{"formula": "RbYCdAs2 (010)", "sg": "Cmc21", "case": "film 7.5 angstroms in thickness", "xc": "PBE+rVV10L", "remark": "doubtful: it includes the strain energy of another functional's geometry", "surface energy σ [J m-2]": 0.98}
{"formula": "Ga2NAs", "sg": "Pmn21", "case": "(100) surface, 7.1 Å film", "xc": "r²SCAN+rVV10", "remark": "doubtful: it includes the strain energy of another functional's geometry", "surface energy σ [J m-2]": 0.82}